DFT results

In dangling bond (backed by two As and two O) with added Cl near the interface of Al2O3 on In-terminated InAs(001), 1.0 Å into InAs from interface 1 (cation-terminated top (001) face of InAs, in contact with Al2O3) by HISS (remark: one site in one model; shallow levels aren't counted; a lower structure may be missing; the passivant also bonds to other atoms; includes a wider rearrangement of the stack) -> lowest-energy charge state over the entire InAs bandgap 0.00 e
near-interface As_In in a HfO2/InAs(001) stack with an In-terminated InAs surface, 0.1 Å into the amorphous HfO2 from interface 2, the lower cation-terminated (001) face of InAs against HfO2, at a site bonded to 2 As + 3 O by HSE06 (remark: one site in one model; shallow levels aren't counted; includes a wider rearrangement of the stack) -> lowest-energy charge state over the entire InAs bandgap 0.00 e